compound & space group & case & method & remark & result & measured \\
\hline
trigonal Bi2 Te1 & P-3m1, trigonal & ε_biax = +1.5% in the (0001) plane, all other strains zero & DFT (LDA) & doubtful & density of states within about 0.4 eV of the Fermi level 0.534 states/eV per atom & - \\
trigonal Ta1 W2 & P-3m1, trigonal & - & EAM (force field) & - & volume 16.5 Å³/atom & - \\
orthorhombic As1 B12 C1 Mn1 & Ima2, orthorhombic & - & DFT-PBE & - & formation energy -0.01 eV/atom & - \\
Bi2 Ge1 Te4 & - & 2D form, uniaxial Δa/a_0 = -1%, with a the shortest lattice vector & DFT-HSE06 & - & ionization potential 5.38 eV & - \\
purple plague (AuAl2) & Fm-3m, cubic & - & RPBE & - & density of states within about 0.2 eV of the Fermi level 0.309 states/eV per atom; mean Fermi velocity 10.90 10⁵ m/s & - \\
trigonal Pd1 Se1 Te1 & P3m1, trigonal & -1% (11-20) biaxial strain & rev-vdW-DF2 & - & density of states within about 0.2 eV of the Fermi level 0.484 states/eV per atom; energy relative to the unstrained cell 1.354 meV/atom; mean in-plane stress, positive in tension -0.975 GPa & - \\
orthorhombic Ga2 In4 Lu1 Y1 & Pmm2, orthorhombic & +3% (001) biaxial strain & vdW-DF-C09 & - & volume 22.8 Å³/atom & - \\
rhombohedral N2 Si1 Zn1 & R3m, rhombohedral & - & PET-OMat-S+D3(BJ) (machine-learned potential) & - & formation energy -0.63 eV/atom & - \\
trigonal Hf1 S4 Zr1 & P-3m1, trigonal & keeping the HfTiS4 lattice & PET-OMat-S+D3(BJ) (machine-learned potential) & - & elastic constant C44 22.08 GPa; Poisson's ratio (Hill average) 0.245 & - \\
orthorhombic Ge2 Pb1 Si1 & Ima2, orthorhombic & ordered Ima2 structure & DFT-PBEsol & - & volume 26.0 Å³/atom & - \\
orthorhombic C1 N2 Nb2 Ta1 & Immm, orthorhombic & +3% (001) biaxial strain & DFT-PBEsol & - & longest distance from Ta to its first shell of neighbours 2.265 Å; strain normal to the (001) plane -2.208 % & - \\
CdI2-type HfSe2 & - & - & DFT-r2SCAN & - & calculated band gap 0.59 eV & band gap = 1.13 eV (n-type) \\